Computed values

compound  space group  functional  calculated Eg^dir [eV]  crystallographic density Dx [g/cm³]
ordered YCuTe0.5Se1.5  Cm  HSE  1.81  5.58